Calculated properties

PBEsol run on Ni5O8(100) slab (#12), 9.0 Å film (remark: not the ground state) finished: density of states within about 0.2 eV of the Fermi energy = 0.335 states/eV per atom, electron spin polarization in an energy window around EF = -56.12 %, largest atomic spin magnetic moment = 1.157 μB
AM05 run on Tl3SeF(010) slab (#11), 6.3 Å film finished: calculated minimum direct band gap = 1.175 eV
LDA run on CaRhNiSi2(100) slab (#119), 7.9 Å film finished: density of states within about 0.2 eV of the Fermi energy = 0.677 states/eV per atom
CAM-B3LYP run on In2GaAl3P6 (#156), Vac_P^0 center (site 1 of 6), 36-atom cell finished: calculated HOMO-LUMO energy gap ΔEHL = 0.000 eV, largest atomic spin magnetic moment = 0.184 μB
MACE-MPA-0 (machine-learned potential) run on AuCu2GaTe4 (#121), Vac_Te^0 center, 32-atom cell, from the pure elements finished: ΔEf = 1.28 eV
LDA run on MgZn2N2(11-20) slab (#164), 9.9 Å film finished: EA = 4.25 eV
HISS run on Sr2Pt4GaAl3 (#115) finished: density of states within about 0.4 eV of the Fermi energy = 0.360 states/eV per atom
SG4 run on BaSr2TaN3 (#38) finished: conduction-band effective mass = 0.72 m₀
SevenNet-0 (machine-learned potential) run on Pd5Cu2Sb (#139) (remark: doubtful: it relaxed to a cell whose proportions differ from the given one's by over 8%) finished: frequency of the lowest Γ-point optical mode (negative values denote imaginary frequencies) = 73.68 cm⁻¹
MS1 run on Hf3ZrS5Se3 (#156), Lu_Hf center (site 2 of 3), 1 in 9 (remark: doubtful: it includes the strain energy of another functional's geometry) finished: energy of substitution = 0.52 eV
r²SCAN+rVV10 run on Hf4InGaN2 (#187), C_N center, 1 in 8 finished: density of states within about 0.4 eV of the Fermi energy = 0.312 states/eV per atom
HISS run on SrZnOTe(100) slab (#36), 4.2 Å film finished: calculated minimum direct band gap = 3.490 eV
HSE06+D3(BJ) run on NbMoS2Se2 (Pm), P substituting for Se (site 4 of 4), 1 in 8 finished: density of states within about 0.4 eV of the Fermi energy = 0.255 states/eV per atom
HISS run on Cs3Cl2Br(10-10) slab (#164), 12.8 Å film finished: EA = 1.46 eV
HSE06 run on double perovskite Ca2AlNbO6(010) slab, 5.4 Å film finished: average nearest-neighbor distance ⟨dNN⟩ = 1.907 Å, film thickness t from the outermost nuclear positions = 4.809 Å, minimum nearest-neighbour distance = 1.747 Å
PBEsol+DMFT run on VMn2Ga(110) slab (#225), 6.1 Å film finished: largest persistent d-electron local moment in the paramagnet = 3.343 μB, largest instantaneous d-shell magnetic moment = 3.542 μB
HSE06 run on CdInPS(11-20) slab (#160), 4.1 Å film finished: calculated minimum direct band gap = 2.876 eV
SOGGA run on Mg5PdAg4(110) slab (#123), 9.2 Å film finished: calculated Eg = 0.00 eV
PBEsol run on BaMgAg, (001) film, about 9 Å thick (on the ordered crystal's own axes), with Ca for the outermost Ba finished: average nearest-neighbor distance ⟨dNN⟩ = 2.919 Å, z_max − z_min of the atomic positions = 7.318 Å, first-neighbor distance from a substitutional site to the film's host atoms = 3.079 Å
TM run on HfZr3NbN5 (#107), Se_N center (next to 4 Hf, 1 Nb and 1 Zr), 1 in 25 (remark: doubtful: it includes the strain energy of another functional's geometry) finished: energy of substitution = 4.26 eV
HSE06 run on Cu2HfP2 (C2/m) finished: density of states within about 0.4 eV of the Fermi energy = 0.087 states/eV per atom
r²SCAN+D3(BJ)+SOC run on Pt2BiTe3 (#164), Sn_Bi center, 1 in 6 finished: density of states within about 0.4 eV of the Fermi energy = 0.351 states/eV per atom
PBEsol run on Zr2Pd2AlSb (I-42d), (110) surface, 8.8 Å film finished: WF = 3.93 eV
HISS run on MnFe2Ni(110) slab (#99), 6.9 Å film finished: density of states within about 0.2 eV of the Fermi energy = 0.244 states/eV per atom, electron spin polarization in an energy window around EF = -17.44 %, largest atomic spin magnetic moment = 4.163 μB